Calculated properties

Crystal, Symmetry, Theory, Remark, Result
Mg2VO3, "P21/m, #11", r²SCAN+U, -, twist of the spin spiral 507 ° per nm; period of the spin spiral 7 Å; angle from collinear of the spiral's nearest spins that turn 75 °
Pt2TcO6, "P-31m, #162", DFT-r2SCAN, with a gain too small to trust, twist of the spin spiral 487 ° per nm; period of the spin spiral 7 Å; angle from collinear of the spiral's nearest spins that turn 59 °
Cu5FeAl2Cr2O10, C2/m, r²SCAN+U, with a gain too small to trust, twist of the spin spiral 208 ° per nm; period of the spin spiral 17 Å; angle from collinear of the spiral's nearest spins that turn 61 °
FeRu5Al4, P4/mmm, DFT-r2SCAN, -, twist of the spin spiral 338 ° per nm; period of the spin spiral 11 Å; angle from collinear of the spiral's nearest spins that turn 71 °
Gd3Y13O23, "P1, #1", DFT-r2SCAN, -, twist of the spin spiral 0 ° per nm; angle from collinear of the spiral's nearest spins that turn 0.00 °
Fe2O3 (ferric oxide), "C2/m, #12", r²SCAN+U, -, twist of the spin spiral 201 ° per nm; period of the spin spiral 18 Å; angle from collinear of the spiral's nearest spins that turn 62 °
Cu2AlCrO4, "P-3m1, #164", r²SCAN+U, -, twist of the spin spiral 828 ° per nm
FeInWO6, "P312, #149", r²SCAN+U, with a gain too small to trust, twist of the spin spiral 492 ° per nm; period of the spin spiral 7 Å; angle from collinear of the spiral's nearest spins that turn 67 °
Mn2FeCo2, R-3m, DFT-r2SCAN, -, twist of the spin spiral 210 ° per nm; period of the spin spiral 17 Å; angle from collinear of the spiral's nearest spins that turn 29 °